Simulation summary

Crystal	Space group	Case	Theory	Remark	Result
W6Ag	C2/m, monoclinic	(1 0 0) facet, 9.4 Å thick film	EAM (force field)	-	surface energy γ 3.05 J m⁻²
defect chalcopyrite manganese selenogallate	-	Cr_Mn, 1 of 5 replaced	HSE	-	ΔE_sub 0.89 eV
perovskite strontium metagermanate	-	Zr_Sr, 1 of 8 replaced	r²SCAN+SOC	doubtful: it includes the strain energy of another functional's geometry	ΔE_sub 2.02 eV
WPd3	Pmmn, orthorhombic	(1 0 0) facet, 4.5 Å thick film	HSE	-	electronic density of states near the Fermi level (within about 0.2 eV) 0.520 states/eV per atom
SrCuAs	P-6m2, hexagonal	-	PET-OMat-S (machine-learned potential)	-	c44 27.41 GPa; νH 0.225; polycrystalline longitudinal sound velocity 4.355 km/s; transverse elastic wave velocity in the polycrystal 2.593 km/s; elastic Debye temperature θD 301.1 K
VNiGa	P63/mmc, hexagonal	(11-20) facet, 4.1 Å thick film	HSE	-	vacuum work function 4.86 eV
Ti4IrRh	P4/mmm, tetragonal	(1 0 1) facet, 5.8 Å thick film	SG4	-	calculated band-gap energy 0.00 eV
Nb3Au	Pm-3n	Sc substituting for Nb, 1 in 24	r²SCAN+D3(BJ)-ATM	-	electronic density of states near the Fermi level (within about 0.4 eV) 1.071 states/eV per atom